Simulation summary

r²SCAN+rVV10 run on 1T-Gd2CCl2 (P-3m1) finished: occupied Cl 3p band center relative to the valence band maximum = -3.86 eV